First-principles data

## GeVO4 (I41md)
r²SCAN+U results
largest atomic moment: 0.82 μB
magnetisation: 0.00 T
lead of parallel spins over the best other order: -2 meV per magnetic atom

## tetragonal NiMn<sub>2</sub>Sr<sub>2</sub>As<sub>2</sub>O<sub>2</sub> (#139)
DFT-r2SCAN results
largest atomic moment: 3.77 μB
magnetisation: 0.00 T
size of the spin polarisation at Fermi level: 0.0 %
lead of parallel spins over the best other order: -435 meV per magnetic atom